We ran r2SCAN+rVV10 on the cesium scandium hafnium selenide Cs2Sc2HfSe6 (C2/m) and found that its atomic volume is 30.3 Å^3/atom.
When Cs2RbZrCl6 (R-3m) is calculated with r2SCAN+rVV10, the atomic volume is 34.5 Å^3/atom.